Computed values

r2SCAN+rVV10 shifted to the HSE06 gap run on Li2HfBr6 (P-31c, #163) finished: refractive index at 589 nm (across c) = 2.02, refractive index at 589 nm (along c) = 2.01
r²SCAN run on YZnSn (P63/mmc, #194) finished: electrons per atom (filled shells, Sn 5p) = 3.5, band centre from the Fermi level (filled shells, Sn 5p) = -2.69 eV